Calculated properties

Task: estimate the LDA on r2SCAN+rVV10 geometries result for a free-standing (0001) film of 7 cation layers cut from wurtzite (P63mc) ZnO (2×2 cell, with 2 × (OH⁻ added on the positive face and H⁺ added on the negative face), doped with 1 Mg for Zn per 36 Å² cell, dopants in the outermost cation layer at the polarization's negative face) (remark: not checked against measurements).
Answer: solution energy (taking up rock-salt MgO and giving off wurtzite ZnO) 0.275 eV per Mg